{"compound": "tetragonal FePt(001) with a tetragonal TaMoN(001) overlayer", "method": "r2SCAN+rVV10", "ideal work of separation (W_sep) [J m-2]": 2.76, "closest atomic contact across the interface [Å]": 1.97, "contact potential difference Φ(TaMoN) − Φ(FePt) [eV]": -1.81}
{"compound": "Im-3m Li(110) on Im-3m Mo(111), fit 3", "method": "r2SCAN+rVV10", "ideal work of separation (W_sep) [J m-2]": 2.27, "closest atomic contact across the interface [Å]": 2.71, "contact potential difference Φ(Li) − Φ(Mo) [eV]": -0.769}
{"compound": "rhombohedral Al₂O₃(011̄2) with a 3C-Ag(111) overlayer", "method": "r2SCAN+rVV10", "remark": "this method failed a lab check: work of separation", "ideal work of separation (W_sep) [J m-2]": 0.874}
{"compound": "P42/nmc ZrO2(101) on P-3m1 CaMg2As2(0001)", "method": "r2SCAN+rVV10", "ideal work of separation (W_sep) [J m-2]": 1.18, "closest atomic contact across the interface [Å]": 1.96, "dipole-induced potential shift at the interface [eV]": 0.401}
{"compound": "cubic BaO(100) with a cubic YZn(100) overlayer", "method": "r2SCAN+rVV10", "remark": "this method failed a lab check: work of separation", "ideal work of separation (W_sep) [J m-2]": 1.06}
{"compound": "rhombohedral Al₂O₃(0001) with a rhombohedral MoS₂(0001) overlayer, coincidence cell 2", "method": "r2SCAN+rVV10", "ideal work of separation (W_sep) [J m-2]": 0.471, "closest atomic contact across the interface [Å]": 2.73, "dipole-induced potential shift at the interface [eV]": -0.532}
{"compound": "trigonal B₂O₃(011̄1) with a trigonal BaMg₂As₂(101̄1) overlayer", "method": "r2SCAN+rVV10", "ideal work of separation (W_sep) [J m-2]": 0.890, "closest atomic contact across the interface [Å]": 1.98, "dipole-induced potential shift at the interface [eV]": -1.18}
{"compound": "TiO₂(100) (P4₂/mnm) with a cubic RuSi(100) overlayer", "method": "r2SCAN+rVV10", "ideal work of separation (W_sep) [J m-2]": 0.829, "closest atomic contact across the interface [Å]": 1.70, "dipole-induced potential shift at the interface [eV]": -0.632}
{"compound": "defect chalcopyrite ZnAl₂Te₄(100) with a face-centered cubic Au(100) overlayer", "method": "r2SCAN+rVV10", "remark": "this method failed a lab check: work of separation", "ideal work of separation (W_sep) [J m-2]": 0.966}
{"compound": "Fm-3m LiF(100) on I4/mmm Ba2ZrO4(001)", "method": "r2SCAN+rVV10", "ideal work of separation (W_sep) [J m-2]": 0.516, "closest atomic contact across the interface [Å]": 1.92, "dipole-induced potential shift at the interface [eV]": 0.643}
{"compound": "rhombohedral NaTmS₂(101̄4) with a tetragonal CaHI(001) overlayer", "method": "r2SCAN+rVV10", "ideal work of separation (W_sep) [J m-2]": 0.363, "closest atomic contact across the interface [Å]": 3.28, "dipole-induced potential shift at the interface [eV]": -0.430}
{"compound": "trigonal MgBe₂N₂(0001) with an orthorhombic TlAgTe(101) overlayer", "method": "r2SCAN+rVV10", "ideal work of separation (W_sep) [J m-2]": 0.414, "closest atomic contact across the interface [Å]": 2.77, "dipole-induced potential shift at the interface [eV]": 0.178}